r²SCAN + spin-orbit coupling gives Nb3In (space group Pm-3n) (r2SCAN structure) (remark: the lattice has imaginary phonons at 295 K in one or more functionals) a ρ₀ × λ, isotropic constant electron mean free path of 8.78 ×10⁻¹⁶ Ω m².
LAK predicts that SrHgSn (space group P63mc) (r2SCAN structure) (remark: its Fermi surface is small, so slight doping could change this greatly) has a ρ₀λ product along a (constant mean free path approximation) of 160 ×10⁻¹⁶ Ω m², a ρλ along the c axis at constant λ of 243 ×10⁻¹⁶ Ω m² and a constant-mean-free-path ρλ (harmonic mean over the three principal axes) of 181 ×10⁻¹⁶ Ω m².
PBEsol predicts that HfNi2Si2 (space group I4/mmm) (remark: not checked against measurements) has a ρ₀λ product along a (constant mean free path approximation) of 11.7 ×10⁻¹⁶ Ω m², a ρλ along the c axis at constant λ of 7.14 ×10⁻¹⁶ Ω m² and a directionally averaged resistivity–mean free path product, constant-λ approximation of 9.63 ×10⁻¹⁶ Ω m².
LAK gives TiRh3 (space group Pm-3m) (remark: not checked against measurements) a ρ₀ × λ, isotropic constant electron mean free path of 7.27 ×10⁻¹⁶ Ω m².
PBEsol predicts that Mg (space group I4/mmm) (r2SCAN structure) (remark: in the main functional it relaxed into a higher symmetry; the lattice has imaginary phonons at 295 K in one or more functionals) has a ρ₀λ product along a (constant mean free path approximation) of 7.64 ×10⁻¹⁶ Ω m², a ρλ along the c axis at constant λ of 7.66 ×10⁻¹⁶ Ω m² and a constant-mean-free-path ρλ (harmonic mean over the three principal axes) of 7.65 ×10⁻¹⁶ Ω m².
LAK gives antiperovskite La3InC (r2SCAN structure) a ρ₀ × λ, isotropic constant electron mean free path of 45.9 ×10⁻¹⁶ Ω m².
HSE06 gives ε1-Cu3Ge (space group Pmmn) (r2SCAN structure, axes a < c < b) a ρ₀λ product along a (constant mean free path approximation) of 8.71 ×10⁻¹⁶ Ω m², a ρ₀λ product along b (constant mean free path approximation) of 9.29 ×10⁻¹⁶ Ω m², a ρλ along the c axis at constant λ of 10.8 ×10⁻¹⁶ Ω m² and a constant-mean-free-path ρλ (harmonic mean over the three principal axes) of 9.52 ×10⁻¹⁶ Ω m².
HSE06 gives CaPt2 (space group P63/mmc) (r2SCAN structure) a ρ₀λ product along a (constant mean free path approximation) of 21.5 ×10⁻¹⁶ Ω m², a ρλ along the c axis at constant λ of 30.9 ×10⁻¹⁶ Ω m² and a constant-mean-free-path ρλ (harmonic mean over the three principal axes) of 24.0 ×10⁻¹⁶ Ω m².